compound; functional; remark; calculated bandgap including band-tail states [eV]
a-Al2O3; r2SCAN+rVV10; a learned potential made the glass; 4.38